First-principles data

Formula  Space group  System  Functional  Remark  Result
tetragonal SiSe2  No. 122  at 3 GPa  GGA-PBEsol  -  lowest Γ-point phonon frequency excluding acoustic modes (imaginary reported as negative) 75.81 1/cm; isotropic average of the lattice thermal conductivity tensor at room temperature 4.743 W m⁻¹ K⁻¹; phonon thermal conductivity perpendicular to the c-axis at room temperature 4.072 W m⁻¹ K⁻¹; κph ∥ c at room temperature 6.085 W m⁻¹ K⁻¹; average lattice thermal conductivity of the isotopically pure crystal at room temperature 4.930 W m⁻¹ K⁻¹
monoclinic wolframite-type CuWO4  P2/c  +1% biaxial strain in the (010) plane  DFT-LDA  not the ground state  magnetization M 0.1 μB per atom
trigonal Mg2HgZnTe4  No. 156  -  GGA-PBEsol  -  elastic constant C13 27.22 GPa; elastic constant C33 69.68 GPa; elastic constant C44 11.21 GPa; ν_VRH 0.345; longitudinal wave speed cL in a polycrystal 3.317 km/s; transverse acoustic velocity vT in polycrystalline form 1.611 km/s
monoclinic Ta2Mo  No. 12  -  HSE  -  mean density of states in a window of roughly ±0.2 eV centred on EF 0.814 states/eV per atom; ⟨vF⟩ 5.362 10⁵ m/s
MgZnS2  P3m1  +2% uniaxial strain along [1-100]  vdW-DF-cx  -  E(ε) − E(0) 1.653 meV atom⁻¹; tension-positive uniaxial stress 1.309 GPa
hexagonal ZrPtGe  No. 187  -  LDA+SOC  -  mean density of states in a window of roughly ±0.2 eV centred on EF 0.418 states/eV per atom; ⟨vF⟩ 4.965 10⁵ m/s
antifluorite Mg2C  -  -  DD-r2SCANH  -  calculated electronic band gap 1.7 eV
MnSnNi10  C2/m  -  r²SCAN  -  magnetization M 0.8 μB per atom